With PBEsol, we obtain for Si-XII (+1% biaxial strain in (0001), no Poisson relaxation) a lowest q = 0 optical phonon frequency ν<sub>opt</sub> (minus sign if imaginary) of 125.3 cm-1.

Calculations on ordered CdSe<sub>0.75</sub>Te<sub>0.25</sub> (space group P3m1) (-1.5% uniaxial deformation along [0001]) with bond-order (force field) yield a lowest q = 0 optical phonon frequency ν<sub>opt</sub> (minus sign if imaginary) of 37.91 cm-1.

Calculations on ordered Ge<sub>0.25</sub>Si<sub>0.75</sub> (space group P-4m2) (ε<sub>biax</sub> = +1.5% in the (100) plane) with Tersoff (force field) yield a lowest q = 0 optical phonon frequency ν<sub>opt</sub> (minus sign if imaginary) of 208.8 cm-1.

With PET-MAD-S 1.6 (machine-learned potential), we obtain for Li4AgI5 (space group R-3m) a lowest q = 0 optical phonon frequency ν<sub>opt</sub> (minus sign if imaginary) of 29.50 cm-1.

Calculations on hexagonal-diamond Ge (space group P63/mmc) with PBE yield a lowest q = 0 optical phonon frequency ν<sub>opt</sub> (minus sign if imaginary) of 50.65 cm-1.

Calculations on Cu<sub>4</sub>CdCaSn<sub>2</sub>S<sub>8</sub> (space group P-42m) with PET-OMat-S (machine-learned potential) yield a lowest q = 0 optical phonon frequency ν<sub>opt</sub> (minus sign if imaginary) of 43.05 cm-1.

With PBEsol, we obtain for wurtzite CdS (ε<sub>biax</sub> = +1% in the (0001) plane) a lowest q = 0 optical phonon frequency ν<sub>opt</sub> (minus sign if imaginary) of 44.92 cm-1.

With PBEsol, we obtain for wurtzite MgO (ε<sub>biax</sub> = +1% in the (11-20) plane) a lowest q = 0 optical phonon frequency ν<sub>opt</sub> (minus sign if imaginary) of 184.4 cm-1 and a mean electronic dielectric constant ε<sub>∞</sub> of 3.017. When unstrained MgO (NaCl type, Fm-3m) is measured, the electronic permittivity is 2.95 (infrared reflectivity oscillator fit).

With PET-OMat-S+D3(BJ) (machine-learned potential), we obtain for In4B3P7 (space group Cm) a lowest q = 0 optical phonon frequency ν<sub>opt</sub> (minus sign if imaginary) of 39.96 cm-1.

With r²SCAN, we obtain for cubic perovskite BaRuO<sub>3</sub> (space group Pm-3m) (at p = 4 GPa) (remark: doubtful) a lowest q = 0 optical phonon frequency ν<sub>opt</sub> (minus sign if imaginary) of 149.9 cm-1.

Calculations on ordered Mg<sub>0.25</sub>Zn<sub>0.75</sub>Se<sub>0.5</sub>Te<sub>0.5</sub> (space group P3m1) with PET-OMat-S (machine-learned potential) yield a lowest q = 0 optical phonon frequency ν<sub>opt</sub> (minus sign if imaginary) of 18.78 cm-1.

Calculations on InTe (space group P-6m2) with LDA yield a lowest q = 0 optical phonon frequency ν<sub>opt</sub> (minus sign if imaginary) of 21.11 cm-1.